First-principles data

monoclinic ScHf3Al8 (space group Cm, #8), Ga at the Al position (Ga(Al)) (site 2 of 4), 1 in 24
functional: GGA-PBEsol
density of states within about 0.4 eV of the Fermi energy: 0.369 states/eV per atom

BaSrPd2Zn2 (space group P-3m1), Au substituting for Zn, 1 in 8
functional: optB88-vdW
remark: doubtful
density of states within about 0.4 eV of the Fermi energy: 0.399 states/eV per atom

hexagonal LiLaPd (space group P-62m, #189)
functional: OFR2
density of states within about 0.4 eV of the Fermi energy: 0.603 states/eV per atom

Pd2AuZn (space group P4/mmm)
functional: BLYP
density of states within about 0.4 eV of the Fermi energy: 0.265 states/eV per atom

rhombohedral ordered In0.2Ga0.8As0.2Sb0.8 (space group R3m, #160), neutral Ga self-interstitial (Ga(i)), 30-atom cell
functional: HSE
density of states within about 0.4 eV of the Fermi energy: 0.144 states/eV per atom

hexagonal Au3Zn (space group P-6m2, #187)
functional: GGA-PBEsol
remark: doubtful
density of states within about 0.4 eV of the Fermi energy: 0.392 states/eV per atom

rhombohedral RhPt3Sb8 (space group R-3, #148)
functional: OFR2
remark: doubtful
density of states within about 0.4 eV of the Fermi energy: 0.393 states/eV per atom

AmOCl (space group P4/nmm), neutral Li interstitial, 24-atom cell
functional: mBEEF
remark: doubtful
density of states within about 0.4 eV of the Fermi energy: 1.251 states/eV per atom
spin polarization P close to the Fermi level: 100 %

D022 NbPd3 (space group I4/mmm), Cd substituting for Nb, 20% Cd
functional: r²SCAN+SOC
density of states within about 0.4 eV of the Fermi energy: 0.502 states/eV per atom

Ru2ZnAl3 (space group P4/mmm), Li substituting for Zn, 1 in 4
functional: rMS-RPBEl
remark: doubtful
density of states within about 0.4 eV of the Fermi energy: 0.323 states/eV per atom

hexagonal ordered Ti2Ga0.5Al0.5N (space group P-6m2, #187), neutral Ti vacancy (V(Ti)) (site 1 of 2), 32-atom cell
functional: LDA
density of states within about 0.4 eV of the Fermi energy: 0.440 states/eV per atom

cubic CuNi5Se8 (space group F-43m, #216)
functional: HSE12s
density of states within about 0.4 eV of the Fermi energy: 0.465 states/eV per atom